{"compound": "KCr3As5O19", "space_group": "Cm", "method": "PBE+U", "E_form [eV atom⁻¹]": -1.76}
{"compound": "RbAuC2N2", "space_group": "R-3", "system": "under biaxial strain of -0.8% in the (0001) plane", "method": "PBE", "strain energy [meV per atom]": 0.198, "direction-averaged in-plane stress σip (positive for tension) [GPa]": -0.070}
{"compound": "wurtzite magnesia", "space_group": "P63mc", "method": "PBE", "electron band mass [m_0]": 0.32}
{"compound": "Ge2SeTe", "system": "sheet, +6% biaxial strain in its plane", "method": "rev-vdW-DF2", "EA [eV]": 4.13}
{"compound": "beryllium selenide", "space_group": "P42/mnm", "lab value": "BeSe (F-43m): band gap 4.2 eV", "method": "GW (G0W0 from PBE)", "calculated VBM–CBM gap [eV]": 4.13}
{"compound": "hafnium zirconium nitride Hf5ZrN6", "space_group": "C2/m", "method": "PBEsol", "density of states within about 0.4 eV of the Fermi energy [states/eV per atom]": 0.297}
{"compound": "indium copper oxide InCuO", "space_group": "P4322", "system": "P = 4.5 GPa", "method": "r²SCAN", "atomic volume [Å^3/atom]": 16.9}
{"compound": "PbSi3Ge4", "space_group": "Amm2", "method": "PBE", "lowest zone-center optical phonon frequency (negative if imaginary) [cm-1]": 22.59}